optB88-vdW//rev-vdW-DF2 run on reaction Rh(acac)(cod)* → Rh(acac)* + cod* on Rh(111) precovered with 5.1 O per nm², 1.57 nm² cell, acac: acetylacetonate, cod: 1,5-cyclooctadiene (remark: the same calculation in rev-vdW-DF2 missed its lab check on clean surfaces' barriers; the barrier may be far too high, as the path may not begin at the reactant's lowest pose; only an estimate, as no saddle converged) finished: forward activation barrier from the adsorbed reactant = 1.92 eV
optB88-vdW//rev-vdW-DF2 run on reaction Ru(acac)3* → Ru(acac)2* + acac* on Ru(0001) precovered with 5.0 CH3 per nm², 1.59 nm² cell, acac: acetylacetonate (remark: the same calculation in rev-vdW-DF2 missed its lab check on clean surfaces' barriers; the barrier may be too high, as the path starts above the reactants' lowest state; a lower path may have been missed) finished: forward activation barrier from the adsorbed reactant = 1.81 eV, ETS relative to the gas-phase reactant = 0.21 eV